Ca5I2O12 (space group P1); GGA-PBE; ρ 4.04 g/cc; energy relative to competing phases -131 meV/atom; energy of cohesion 4.47 eV/atom
LaIr3PtBe4 (space group Imm2), no spin; r²SCAN; ρ 12.47 g/cc; energy of cohesion 5.77 eV/atom; N(EF) 0.399 per eV per atom
LaBC3 (space group Pbam); GGA-PBE; ρ 5.44 g/cc; energy relative to competing phases 40 meV/atom; energy of cohesion 7.04 eV/atom; N(EF) 0.28 per eV per atom
La10Ru5Br4 (space group C2/m); r²SCAN+rVV10; ρ 6.39 g/cc; energy relative to competing phases 39 meV/atom; energy of cohesion 5.16 eV/atom; N(EF) 0.50 per eV per atom